Calculated properties

DFT (r2SCAN) gives HfMoV₂O₈ (P2, no. 3) a DOS within ~0.4 eV of EF of 0.510 states/eV per atom, an electron spin polarization in an energy window around EF of 98.33 % and a largest atomic spin magnetic moment of 1.566 μB. DFT-PBE predicts that Ru₅Cu₃ (Im3̄m, no. 229) (at a pressure of 8 GPa) has a DOS within ~0.2 eV of EF of 1.381 states/eV per atom, an electron spin polarization in an energy window around EF of 48.78 % and a largest atomic spin magnetic moment of 1.127 μB. DFT-PBE gives Ba₂SnTiO₆ (Fm3̄m, no. 225) ((001) biaxial strain, ε = -1%) an E_strain of 2.794 meV per atom and an average of the two in-plane principal stresses (tension taken as positive) of -3.050 GPa. r2SCAN+rVV10 predicts that Ti₃NbSi₂Ge₂ (Pmmm, no. 47) (at a pressure of 4 GPa) has a V/N of 15.1 Å^3/atom.